Simulation summary

Ca2AsH [P4/mmm], neutral V_{As} defect, vs. pure elements, 32 atoms/cell by GGA-PBE (remark: doubtful: it includes the strain energy of another functional's geometry) -> energy of formation 3.7 eV
CsCaH3 (cesium calcium hydride) [R-3m], neutral V_{H} defect, biaxially strained by -1% in the (111) plane (ordered-cell indices), supercell of 45 atoms by PBE+D4 (remark: doubtful) -> net spin magnetic moment per cell 0.000 μB, largest atomic spin magnetic moment 0.000 μB